CrAs2 (Pnnm) / r²SCAN (remark: not the ground state; doubtful: it relaxed to a cell whose proportions differ from the given one's by over 8%; without LO-TO splitting) / highest zone-center phonon frequency 286 cm-1
ordered AgAl0.5Ga0.5SeTe (C2) / PET-MAD-S 1.6 (machine-learned potential) (remark: without LO-TO splitting) / highest zone-center phonon frequency 326 cm-1
SrSnS3 (C2/m) / HSE / calculated band gap 1.48 eV
Ba2AsCl (P4/mmm) / r²SCAN / lowest optical phonon at the zone centre (negative if imaginary) 38.27 cm⁻¹
CaMgSe2 (R3m) / RPA@r2SCAN / energy relative to the R-3m structure 87.40 meV/atom
Mg3BeSe4 (P-43m) / GGA-PBEsol / bulk modulus 54 GPa
MgCd2S3 (P-3m1), +3% biaxial strain in the (0001) plane / GGA-PBEsol / calculated smallest direct gap 1.427 eV
Ga2AlBP4 (Amm2), -4.5% uniaxial strain along [010] / r2SCAN+D4 (remark: without LO-TO splitting) / highest zone-center phonon frequency 660 cm-1